First-principles data

r²SCAN+rVV10 predicts that a stepped Au(100) surface with a single Mo adatom at a close-packed step (remark: the adatom is metastable, as it's lower once it enters or rearranges the surface) has a nearest-neighbour distance to Au at the foot of the step of 2.74 angstrom, a Bader atomic charge at the step foot of 0.83 e and an absolute Hirshfeld spin moment at the foot of the step of 3.70 μB.